Compound & System & Functional & Remark & Closest approach of the molecule's Cl to any surface Mo atom [Å] & d$_{min}$(Mo_mol–Mo_surf) [Å] & Elevation of the precursor's Mo above the highest non-hydrogen atom of the undisturbed layer [Å] & Bader charge of the adsorbate [e] \\
\hline
bare Mo(110) & MoCl5 adsorbed on a full inhibitor layer of ethanol (bound by EtOH → C2H5O* + ½ H2; 5.9 per nm²), less one molecule per cell,, 1.54 nm² cell & r2SCAN+rVV10 & the inhibitors move aside, over an unknown barrier; the reference layer relaxed to a lower form & 2.51 & 2.61 & -1.9 & -2.31 \\